[vdW-DF-C09] CuMnV2Se7 (C2, No. 5), on the lattice of CuMnV2S7: density of states within about 0.4 eV of the Fermi level = 0.609 states/eV per atom, spin polarisation near the Fermi level = 8.63 %, largest spin moment on one atom = 2.787 μB
[LDA] Ti3WGe8 (Amm2): density of states within about 0.4 eV of the Fermi level = 0.567 states/eV per atom
[GGA-PBEsol] Ge7C (P3m1, No. 156), +1.5% shear strain between [0001] and [1-100] (remark: doubtful): density of states within about 0.4 eV of the Fermi level = 0.125 states/eV per atom
[GGA-PBE] CoNi3Cu2Sn6 (P-3m1, No. 164): density of states within about 0.4 eV of the Fermi level = 0.574 states/eV per atom
[r²SCAN] TiCu3Al8 (C222, No. 21): density of states within about 0.4 eV of the Fermi level = 0.374 states/eV per atom
[GGA-PBE] ordered Ga3.5Al0.5NSb3 (R3m, No. 160): density of states within about 0.4 eV of the Fermi level = 0.174 states/eV per atom
[GGA-PBEsol] NbSi3C2Ge2 (P3m1, No. 156), at 6 GPa: density of states within about 0.4 eV of the Fermi level = 0.364 states/eV per atom
[PBEsol+SOC] TiMo2VTe8 (Pm, No. 6), -3.6% biaxial strain in the (001) plane: density of states within about 0.4 eV of the Fermi level = 0.528 states/eV per atom